Simulation summary

Task: estimate the transition-state theory with Eckart tunneling on PBE0-D3(BJ)//ωB97X-D3(BJ) result for the gas-phase reaction MoO<sub>2</sub>Cl<sub>2</sub> + CH<sub>3</sub>CH<sub>2</sub>OH → MoO<sub>2</sub>(CH<sub>3</sub>CH<sub>2</sub>O)Cl + HCl (remark: the same calculation in ωB97M-V missed its lab check on rates).
Answer: base-10 logarithm of the limiting high-pressure rate constant k<sub>∞</sub> in cm³ molecule⁻¹ s⁻¹ at 100 °C -17.7, base-10 logarithm of the limiting high-pressure rate constant k<sub>∞</sub> in cm³ molecule⁻¹ s⁻¹ at 200 °C -17.2, base-10 logarithm of the limiting high-pressure rate constant k<sub>∞</sub> in cm³ molecule⁻¹ s⁻¹ at 300 °C -16.8 and base-10 logarithm of the limiting high-pressure rate constant k<sub>∞</sub> in cm³ molecule⁻¹ s⁻¹ at 400 °C -16.5